At the HSE06 + SOC level, holes in CsLiF2 [C2/c] (remark: The holes are so heavy that they may hop rather than move in bands, which the calculation assumes) shows a maximum power factor divided by relaxation time at room temperature of 15 ×10¹⁰ W/(m K² s), a maximum power factor divided by relaxation time at 600 K of 16 ×10¹⁰ W/(m K² s) and a maximum power factor divided by relaxation time at 900 K of 16 ×10¹⁰ W/(m K² s). According to r2SCAN + SOC, CB electrons in Ba3LaScS6 [R-3c] has a maximum power factor divided by relaxation time at 900 K of 29 ×10¹⁰ W/(m K² s). At the HSE06 + SOC level, electrons in Mg4Te3S [Pmn21] shows a maximum S²σ/τ at room temperature for abs(S) ≥ 100 μV/K of 1.8 ×10¹⁰ W/(m K² s). According to r2SCAN + SOC, electrons in Ba2ZnO3 [C2/c] has a maximum power factor divided by relaxation time at room temperature of 6.0 ×10¹⁰ W/(m K² s). At the HSE06 + SOC level, positive charge carriers (holes) in Bi3AsSe3 [P2_1/m] shows a maximum power factor divided by relaxation time at 600 K of 34 ×10¹⁰ W/(m K² s) and a maximum power factor divided by relaxation time at 900 K of 60 ×10¹⁰ W/(m K² s). According to r2SCAN + SOC, CB electrons in W3MoTe6Se2 [P3m1] (remark: The undoped crystal's own electrons and holes change the coefficient by 10 μV/K or more up to 10¹⁸ per cm³ at 300 K, up to 10¹⁹ at 600 K and up to 10²⁰ at 900 K, and the second set's often at heavier doping and lower temperature too. Those values hang on the gap, and on giving electrons and holes the same relaxation time. r2SCAN usually makes a gap too narrow. HSE06 gives these bands a gap of 0.30 eV) has a maximum S²σ/τ at 900 K for abs(S) ≥ 100 μV/K of 8.3 ×10¹⁰ W/(m K² s). According to HSE06 + SOC, electrons in WMo2Te6 [P3m1] has a maximum power factor divided by relaxation time at room temperature of 19 ×10¹⁰ W/(m K² s), a maximum power factor divided by relaxation time at 600 K of 43 ×10¹⁰ W/(m K² s) and a maximum power factor divided by relaxation time at 900 K of 63 ×10¹⁰ W/(m K² s). According to HSE06 + SOC, positive charge carriers (holes) in 6R-calcium digermanide has a maximum power factor divided by relaxation time at 600 K of 2.3 ×10¹⁰ W/(m K² s) and a maximum power factor divided by relaxation time at 900 K of 4.5 ×10¹⁰ W/(m K² s). According to HSE06 + SOC, CB electrons in hexagonal gallium sesquisulfide has a maximum power factor divided by relaxation time at 600 K of 18 ×10¹⁰ W/(m K² s) and a maximum power factor divided by relaxation time at 900 K of 27 ×10¹⁰ W/(m K² s). At the r2SCAN + SOC level, CB electrons in HfTe5 (hafnium pentatelluride) [Cmcm] (remark: The undoped crystal's own electrons and holes change the coefficient by 10 μV/K or more up to 10¹⁹ per cm³ at 300 K, up to 10²⁰ at 600 K and up to 10²⁰ at 900 K, and the second set's often at heavier doping and lower temperature too. Those values hang on the overlap, and on giving electrons and holes the same relaxation time. r2SCAN can close a real gap. HSE06 gives these bands a gap of 0.06 eV) shows a maximum power factor divided by relaxation time at room temperature of 93 ×10¹⁰ W/(m K² s). According to HSE06 + SOC, holes in perovskite SrHfS3 [Pnma] has a maximum S²σ/τ at 600 K for abs(S) ≥ 100 μV/K of 16 ×10¹⁰ W/(m K² s). According to HSE06 + SOC, CB electrons in Rb3Ta(O2)4 (rubidium tetraperoxotantalate) [I-42m] has a maximum S²σ/τ at room temperature for abs(S) ≥ 100 μV/K of 11 ×10¹⁰ W/(m K² s).